Simulation summary

orthorhombic Co₂V₃Zr (Fmm2) | PBEsol | density of states within about 0.4 eV of the Fermi energy 1.220 states/eV per atom
Ag7Sn (Fm-3m), neutral Ag-on-Sn antisite, 32-atom cell | r2SCAN (remark: doubtful) | density of states within about 0.4 eV of the Fermi energy 0.250 states/eV per atom
tetragonal Al₃NiMn₂ (P4/mmm) | WC | calculated electronic band gap 0.0 eV
orthorhombic VCuK₂S₄ (Fddd), arsenic at the sulfur position (As(S)), substitution level 1/16 | HSE06 | unit-cell parameter a 5.445 angstrom | length of lattice vector b 13.11 angstrom | c-axis lattice parameter 23.05 angstrom | average nearest-neighbor distance at the 2-coordinate dopant site 2.351 angstrom | lattice volume change on a per-atom basis 1.115 %
tetragonal MoHfN (101) (P4/nmm), 8.8 Å thick | HSE06 | electron work function 4.3 eV
Mg2Y2Cu (Ibam), (100) surface, 12.7 Å film | HSE06 (remark: doubtful: it includes the strain energy of another functional's geometry) | specific surface energy 1.2 J m-2
CsTl2NbTeSe3 (Cm) | LDA (remark: doubtful: it includes the strain energy of another functional's geometry) | CsTl₂NbTe₄–CsTl₂NbSe₄ mixing energy (I-42m endmembers as reference) -5.662 meV atom⁻¹
trigonal In₉AgNi₅ (P31m) | r²SCAN+rVV10 | E_form -0.2 eV atom⁻¹